According to r²SCAN, lithium metatitanate (Li2TiO3) (space group Imm2) has a magnetization M of 0.00 μ_B/atom. According to r²SCAN, C1 Co3 Y1 (space group Pm-3m) has a magnetization M of 0.73 μ_B/atom. At the r²SCAN level, Au2 Sc1 Zr1 (space group Pm) shows a magnetization M of 0.00 μ_B/atom. At the r2SCAN+rVV10 level, SrPdF6 (space group R-3) shows a magnetization M of 0.00 μ_B/atom. At the GGA-PBE level, S4 Si1 Zn2 (space group I-4) shows a magnetization M of 0.00 μ_B/atom. At the r2SCAN+U level, dibarium ferrite (Ba2Fe2O5) (space group Pmma) shows a magnetization M of 0.00 μ_B/atom. At the r²SCAN level, TiReO4 (space group Cmmm) shows a magnetization M of 0.00 μ_B/atom. According to r²SCAN, Al2 Tm3 (space group P4_2/mnm) (remark: 4f moments left out) has a magnetization M of 0.00 μ_B/atom.